First-principles data

We ran HSE06 on Fe4AlSi3 (P4/mmm) (-2.4% biaxial strain in the (100) plane) and found that its calculated bandgap is 0.00 eV. When Pt7Ge2Si2 (P3m1) (on the lattice of Ir7Ge2Si2) is calculated with r2SCAN, the nearest-neighbor distance averaged over all atoms is 2.461 Å and the mean first-shell distance at the Pt site is 2.759 Å.